When CuPd8 (I4/mmm, #139) is calculated with DFT (r2SCAN), the interband ε2 (0.5 eV) is 86, the interband ε2 (0.75 eV) is 54, the interband ε2 (1 eV) is 44, the interband ε2 (1.25 eV) is 35, the interband ε2 (1.5 eV) is 29 and the interband ε2 (2 eV) is 18. We ran DFT (r2SCAN) on CaZn4 (Cmcm, #63) and found that its interband ε2 (0.5 eV) is 79, its interband ε2 (0.75 eV) is 51, its interband ε2 (1 eV) is 36, its interband ε2 (1.25 eV) is 27, its interband ε2 (1.5 eV) is 29 and its interband ε2 (2 eV) is 14. We ran DFT (r2SCAN) on BiCa2Pd5Zn2 (P4/mbm, #127) and found that its interband ε2 (3 eV) is 9.6 and its interband ε2 (5 eV) is 5.6. When C4IrY3 (C2/m, #12) is calculated with DFT (r2SCAN), the interband ε2 (0.5 eV) is 40, the interband ε2 (0.75 eV) is 37, the interband ε2 (1 eV) is 31, the interband ε2 (1.25 eV) is 24, the interband ε2 (1.5 eV) is 22 and the interband ε2 (2 eV) is 13. When CoPdRh (Cmcm, #63) is calculated with DFT (r2SCAN), the interband ε2 (0.5 eV) is 62, the interband ε2 (0.75 eV) is 54, the interband ε2 (1 eV) is 50, the interband ε2 (1.25 eV) is 55, the interband ε2 (1.5 eV) is 49 and the interband ε2 (2 eV) is 33. When BaIn2Sb4Sr2 (C2/m, #12) is calculated with r2SCAN+rVV10, the interband ε2 (0.5 eV) is 4.1, the interband ε2 (0.75 eV) is 5.3, the interband ε2 (1 eV) is 11, the interband ε2 (1.25 eV) is 18, the interband ε2 (1.5 eV) is 16 and the interband ε2 (2 eV) is 11. We ran DFT (r2SCAN) on ordered Hf0.5Zr2.5Ru2 (P4/mmm, #123) and found that its interband ε2 (0.5 eV) is 82, its interband ε2 (0.75 eV) is 47, its interband ε2 (1 eV) is 38, its interband ε2 (1.25 eV) is 33, its interband ε2 (1.5 eV) is 27 and its interband ε2 (2 eV) is 26. When AlCuPtZn (F-43m, #216) is calculated with DFT (r2SCAN), the interband ε2 (3 eV) is 10 and the interband ε2 (5 eV) is 6.3. We ran DFT (r2SCAN) on Al2CuZr (P4/mmm, #123) and found that its interband ε2 (3 eV) is 16 and its interband ε2 (5 eV) is 11. When AgSnTi2 (P4/mmm, #123) is calculated with DFT (r2SCAN), the interband ε2 (0.5 eV) is 24, the interband ε2 (0.75 eV) is 28, the interband ε2 (1 eV) is 34, the interband ε2 (1.25 eV) is 31, the interband ε2 (1.5 eV) is 24 and the interband ε2 (2 eV) is 18. We ran DFT (r2SCAN) on AlHf2Zn2 (Cmmm, #65) and found that its interband ε2 (3 eV) is 14 and its interband ε2 (5 eV) is 10. We ran r2SCAN+rVV10 on NbSe4Te (C2/c, #15) and found that its interband ε2 (0.5 eV) is 29, its interband ε2 (0.75 eV) is 18, its interband ε2 (1 eV) is 15, its interband ε2 (1.25 eV) is 16, its interband ε2 (1.5 eV) is 15 and its interband ε2 (2 eV) is 17.